DFT results

Compound, Space group, System, Method, Remark, Result
Ba6ZrO8, Fm-3m, -, rigid-ion Morse (force field), -, isotropic aggregate VP 4.272 km s⁻¹; isotropic aggregate VS 2.409 km s⁻¹; θD from the mean sound velocity 288.8 K
Hf3Fe4Sn, R-3m, -, RPA@r²SCAN, -, heat of formation -0.30 eV/atom
MgMnCoPt, F-43m, on the lattice of MgMnRhPt, HSE06, -, DOS near EF (about ±0.2 eV) 0.443 states/eV per atom; spin polarisation near the Fermi level -36.45 %; G_Hill 43.02 GPa; VRH-averaged elastic modulus E 114.1 GPa; single-crystal elastic constant C11 136.5 GPa; single-crystal elastic constant C12 95.37 GPa
NiTaF6, P4/mmm, P4/mmm order with 33% unlike pairs, PBEsol, doubtful, DOS near EF (about ±0.4 eV) 0.620 states/eV per atom